Simulation summary

We ran ωB97M-V/SMD//B3LYP-D4 on Si nitride Si-N scission by H3PO4 (Si(NH2)2(OH)-NHSiH3 cluster, aqueous phase) (3 added explicit waters, c(etchant) = 1 mol/L, along the associative path) (remark: this method missed its lab check; probably overstates the barrier, as another protonated group would leave first; ωB97M-V's Si-N barriers are far below those from measured etch rates) and found that its Gibbs energy of activation at 25 °C taken as the largest increase from the reactants or any preceding minimum is 55.2 kJ/mol.